formula; symmetry; system; functional; remark; result
*N2H4 → *NH2NH + *H on CH2CHCH2*-precovered Mo(110), 2.7 CH2CHCH2* nm⁻²; -; 1.12 nm² cell; r²SCAN+rVV10//rev-vdW-DF2; the same calculation in rev-vdW-DF2 missed its lab check on clean surfaces' barriers; "forward activation barrier from the adsorbed reactant 0.56 eV; Ea of the reverse step, with the products adsorbed apart as the reference 2.17 eV; ETS(covered) − ETS(clean), both relative to the gas phase 0.68 eV"
amorphous oxide with a metal composition of In:Ga:Zn = 2:1:2; -; "O atom (bonded to 2 In, 1 Ga and 1 Zn; 3.92 Å from the defect) at interstitial H (charge -1; as H on metal; nearest metals Zn at 1.8 Å, In at 1.8 Å, Zn at 3.0 Å, Ga at 3.0 Å and In at 3.0 Å)"; LAK on r²SCAN geometries; "such values missed their lab check; a learned potential made the glass; usually not the lowest form at this charge; includes a lasting rearrangement of the glass; the sign means little, as η is near 1"; ¹⁷O C_Q -2.50 MHz
defect pyrochlore RbTaO3; -; stress-free; PBEsol; "not checked against measurements; the defect-pyrochlore cell's phonons weren't tested"; total energy referenced to the perovskite polymorph -44.9 meV per formula unit
α-quartz O2Si; -; P substituting for O (PO), net spin 1 μB at charge +2 and 2 μB at charge +1, in a metastable form at charge +2; HSE06; "it has rearranged away from the named sites; the spin is unsure"; "generalised configuration coordinate offset ΔQ between the +2 and +1 charge states 8.09 amu^½ Å; largest shift in atomic position between the relaxed +2 and +1 charge states 0.65 Å"
hydroxylated monoclinic HfO2(-111) with terminal and bridging OH densities of 2.3 and 2.3 nm⁻² respectively; -; "band of the bend of OH bonded to two Hf (the lower in wavenumber of 2 such; one mode per cell) at the reacting site before the step OH* + CF3COOH → O2CCF3* + H2O, 1.3 nm² cell"; r²SCAN+rVV10; such values missed their lab check in r2SCAN+rVV10; "harmonic vibrational wavenumber ν̃ 943 cm⁻¹; harmonic wavenumber ν̃ of the deuterated analogue (D instead of H) 686 cm⁻¹"
bare anatase TiO2(101) slab; -; ordered monolayer of the thiol C8H18S (R-SH → RS* + H*, R = octyl, H* on a surface anion), 2.58 molecules per nm², 1 per cell; rev-vdW-DF2; "this kind of calculation missed its lab check; such tilts were far too large; protons moved, so the layer isn't quite the equation's product"; chain tilt angle from the surface normal 63 degrees
amorphous oxide with a metal composition of In:Ga:Zn = 1:1:4; -; "O atom (bonded to 1 In, 1 Ga and 1 Zn; 3.84 Å from the defect) at an O vacancy (charge 0; the missing O was bonded to 1 Ga and 2 Zn; nearest metals Ga at 1.5 Å, Zn at 1.7 Å, Zn at 1.7 Å, Zn at 3.4 Å and Zn at 3.4 Å)"; r2SCAN; "such values missed their lab check; a learned potential made the glass"; "¹⁷O C_Q 5.05 MHz; electric-field-gradient (EFG) asymmetry η 0.41"
α-Ti; -; migration of the Cu_Ti–V_Ti pair, path: the lowest for long-range travel within one plane; RPBE; "a rival form or path lies close; the same calculation in PBEsol missed its lab check"; "volume of migration, defined as +∂Em/∂p 2.6 Å3; strain derivative of the migration barrier for biaxial strain in the (001) plane (tensile positive) -56 meV/%; minimum strain derivative of the migration barrier over orientations, uniaxial stress along [100] (tensile strain positive) -41 meV/%; upper limit over orientations of the slope of hopping barrier versus tensile strain, uniaxial loading along [100] 31 meV/%"
N vacancy in the near-interface region of Si3N4 on polar-face GaN; -; 5.5 Å into the amorphous Si3N4 from interface 1, the Ga face, (0001), of GaN against Si3N4, at a site bonded to 3 Si; HISS; "one site in one model; a metastable level in HSE06; the defect moves or rebonds away from this site; the same calculation in HSE06 missed its lab check"; trap energy ET − EV for the +1/0 transition, with respect to the GaN valence band 3.47 eV
orthorhombic O3PbZr; -; Er substituting for Zr (ErZr); r2SCAN; this charge state isn't settled; "dNN(Er–O) at q = +1 2.17 Å; displacement of Er from the lattice site in charge state +1 0.03 Å; dNN(Er–O) at q = -1 2.15 Å; displacement of Er from the lattice site in charge state -1 0.04 Å"
α-GeSe; Pnma; Ga on Ge's site; r²SCAN+rVV10; -; "dNN(Ga–Se) at q = +1 2.33 Å; displacement of Ga from the lattice site in charge state +1 0.89 Å; dNN(Ga–Se) at q = 0 2.52 Å; displacement of Ga from the lattice site in charge state 0 0.18 Å; dNN(Ga–Se) at q = -1 2.68 Å; displacement of Ga from the lattice site in charge state -1 0.35 Å"
Si•(Si₂O) dangling bond near the SiO2/Si0.75Ge0.25(001) interface with the Si0.75Ge0.25 held to the Si in-plane lattice; -; 0.8 Å into the Si0.75Ge0.25 from interface 2; r2SCAN; "one site in one model; shallow levels aren't counted"; "stable charge state at the VBM of Si0.75Ge0.25 1 e; charge state with the lowest formation energy for EF at the CBM of Si0.75Ge0.25 0.00 e"
amorphous In-Ga-Zn oxide (In:Ga:Zn = 3:1:2); -; "O atom (bonded to 2 In and 1 Ga; 2.90 Å from the defect) at an O vacancy holding two H (charge 0; as two H on metals; the missing O was bonded to 4 In; nearest metals In at 1.9 Å, In at 2.2 Å, In at 2.4 Å, In at 2.4 Å and Ga at 3.4 Å)"; HSE06 on r²SCAN geometries; "such values missed their lab check; a learned potential made the glass"; ¹⁷O C_Q 5.39 MHz
the reaction Mo(N(CH3)2)4* → Mo(N(CH3)2)3* + N(CH3)2* on Si-terminated tetragonal MoSi2(112) precovered with 6.1 Cl per nm²; -; 1.65 nm² cell; harmonic transition-state theory on RPBE//rev-vdW-DF2; "the surface itself rearranges; includes a transfer of charge that depends on the cell, and is probably overstated; the layer rearranges into a higher form than its reference, and a lower one may exist; the search may have missed a lower arrangement of the layer; may include a further rebuilding of the surface; may be too fast, as any rise to the separated fragments isn't counted"; "log10(kf/s⁻¹) at 200 °C -49.8; log10(kf/s⁻¹) at 300 °C -39.9; log10(kf/s⁻¹) at 400 °C -32.9"
Ruddlesden-Popper form of Sr2TiO4; -; stress-free, space group I4/mmm, the ideal Ruddlesden-Popper cell's axes a ≤ b; LDA; not checked against measurements; mean angle subtended at a shared anion by adjacent octahedral cations 180.0 degrees
gaseous SnS2; -; name: tin disulfide; ωB97X-D3(BJ); -; "harmonic frequency ω_1 (of 4 modes, lowest first) 109 cm⁻¹; harmonic frequency ω_2 (of 4 modes, lowest first) 110 cm⁻¹; harmonic frequency ω_3 (of 4 modes, lowest first) 469 cm⁻¹; harmonic frequency ω_4 (of 4 modes, lowest first) 577 cm⁻¹"
sapphire (Al2O3); -; Na interstitial (Na_i), charge +1; HSE06; -; "on-site force constant of Na along the softest direction 16.5 eV/Å²; middle eigenvalue of the on-site force-constant matrix of Na 16.5 eV/Å²; Na self-force constant along the stiffest principal axis 29.5 eV/Å²"
Al0.67Sc0.33N in the flat-layer P6_3/mmc-type hexagonal structure (planarity imposed), 12.5% of cation sites occupied by Lu; -; stress-free, one quasi-random Al26Sc16Lu6N48 cell; r²SCAN+rVV10; -; "effective coordination number of Al 4.4; average length of bonds to Al 1.985 Å; effective coordination number of Sc 4.8; average length of bonds to Sc 2.129 Å; effective coordination number of Lu 4.9; average length of bonds to Lu 2.197 Å"
amorphous oxide with a metal composition of In:Ga:Zn = 4:1:1; -; O atom (bonded to 2 In, 1 Ga and 1 Zn at 2.00 to 2.13 Å), defect-free, quenched sample 4; LAK on r²SCAN geometries; "such values missed their lab check; a learned potential made the glass"; ¹⁷O C_Q -1.61 MHz
an extra Mg atom in amorphous W2C; -; relaxed from the largest voids, mean over sites; RPBE on r²SCAN geometries; "the same calculation in r2SCAN missed its lab check; a learned potential made the glass; single hops understate the barrier to diffusion"; "Em of the easiest single hop 2.78 eV; saddle-point solution energy of the lowest-barrier hop vs. bulk Mg 3.72 eV"
hexagonal Os; P6_3/mmc, no. 194; suspended 0.87 nm diameter [10-10]-oriented nanowire, 20 atoms per repeat, 300 K, current along the wire, by projection on atomic spheres; r2SCAN; "magnetic here, unlike the bulk, perhaps spuriously; functionals differ widely on its moments"; proportion of the total ballistic conductance G_bal on atoms with reduced coordination 85.0 %
the reaction CH2CC(O)CHCCC* → CHCC(O)CHCCC* + H* on Ir(211); -; -; r²SCAN+rVV10//rev-vdW-DF2; not checked against measurements; reaction energy with each species adsorbed separately -0.27 eV
amorphous In-Ga-Zn oxide (In:Ga:Zn = 2:1:1); -; O atom (bonded to 1 In, 1 Ga and 1 Zn at 1.84 to 2.01 Å), defect-free, quenched sample 5; r2SCAN; "such values missed their lab check; a learned potential made the glass"; "¹⁷O C_Q 5.73 MHz; electric-field-gradient (EFG) asymmetry η 0.66"
fifth transition state in the aqueous cleavage of the Si-N bond of Si(NH2)2F-NHSiH3 (a cluster model of silicon nitride) by HF; -; "2 further explicit waters, etchant at 1 mol/L, associative path; at this point: Si-N breaks"; B3LYP-D4/C-PCM; the vibrations don't confirm a saddle; "Si–N(leaving group) distance 2.921 Å; magnitude of the imaginary vibrational frequency 24 cm⁻¹"